DFT results

Formula & Symmetry & System & Theory & Computed direct band gap [eV] \\
\hline
trigonal ordered Mg0.5Cd0.25Zn0.25S & P3m1 & +2.4% isotropic strain within the (0001) plane & LAK & 2.809 \\